With G0W0@ωB97X-D3(BJ)//ωB97X-D3(BJ), we obtain for gaseous SiMe3(OCH2CF3) (name: trimethyl(2,2,2-trifluoroethoxy)silane) a binding energy of occupied level 13, counted from the highest, with levels of like energy grouped of 16.5 eV, a binding energy of occupied level 14, counted from the highest, with levels of like energy grouped of 16.8 eV, a binding energy of occupied level 15, counted from the highest, with levels of like energy grouped of 16.9 eV, a binding energy of occupied level 16, counted from the highest, with levels of like energy grouped of 17.7 eV and a binding energy of occupied level 17, counted from the highest, with levels of like energy grouped of 19.2 eV. Calculations on gaseous Ge(hmds)2 (name: bis(bis(trimethylsilyl)amido)germanium) with G0W0@ωB97X-D3(BJ)//ωB97X-D3(BJ) yield a binding energy of occupied level 13, counted from the highest, with levels of like energy grouped of 14.3 eV, a binding energy of occupied level 14, counted from the highest, with levels of like energy grouped of 14.7 eV, a binding energy of occupied level 15, counted from the highest, with levels of like energy grouped of 15.0 eV, a binding energy of occupied level 16, counted from the highest, with levels of like energy grouped of 15.0 eV, a binding energy of occupied level 17, counted from the highest, with levels of like energy grouped of 16.1 eV and a binding energy of occupied level 18, counted from the highest, with levels of like energy grouped of 16.6 eV. With G0W0@ωB97X-D3(BJ)//ωB97X-D3(BJ), we obtain for gaseous RhCl2 (name: rhodium dichloride) (remark: not checked against measurements) a binding energy of occupied level 13, counted from the highest, with levels of like energy grouped of 24.7 eV and a binding energy of occupied level 14, counted from the highest, with levels of like energy grouped of 25.3 eV. With G0W0@ωB97X-D3(BJ)//ωB97X-D3(BJ), we obtain for gaseous InMePh (name: methyl(phenyl)indium) (remark: not checked against measurements) a binding energy of occupied level 13, counted from the highest, with levels of like energy grouped of 14.7 eV, a binding energy of occupied level 14, counted from the highest, with levels of like energy grouped of 15.3 eV, a binding energy of occupied level 15, counted from the highest, with levels of like energy grouped of 17.0 eV, a binding energy of occupied level 16, counted from the highest, with levels of like energy grouped of 19.1 eV, a binding energy of occupied level 17, counted from the highest, with levels of like energy grouped of 19.4 eV and a binding energy of occupied level 18, counted from the highest, with levels of like energy grouped of 21.5 eV.